First-principles data

4H-SiC [P63mc], substitutional Rh impurity at the C site, 2a site, CN = 4 (Si), d_avg = 1.89 Å / r²SCAN (remark: this charge state isn't settled) / distance from the Rh atom to its nearest neighbour, Si (charge 0): 2.21 Å / displacement of the Rh atom from the lattice site (charge 0): 0.47 Å / distance from the Rh atom to its nearest neighbour, Si (charge -1): 2.21 Å / displacement of the Rh atom from the lattice site (charge -1): 0.54 Å